DFT results

Compound; Symmetry; Functional; Result; lab value
B2 NaCl; Pm-3m; HSE06; "calculated smallest valence-to-conduction band separation at the same k-point 5.99 eV; calculated fundamental gap including spin–orbit effects 5.43 eV"; "NaCl (NaCl structure, Fm-3m): band gap 8.5 eV (approximate value); NaCl (rock salt, Fm-3m): band gap 8.75 eV (mostly low-temperature values)"
orthorhombic Zn3IrZr4; No. 47; r2SCAN; "Drude plasma frequency 3.16 eV; rms Fermi velocity ⟨v_F²⟩^(1/2) 3.59 ×10⁵ m/s; interconnect figure of merit ρλ 18.9 ×10⁻¹⁶ Ω m²; ħω_p,min 2.72 eV; highest plasma frequency ωp in any direction 3.87 eV; ρλ product along the best axis 13.6 ×10⁻¹⁶ Ω m²"; -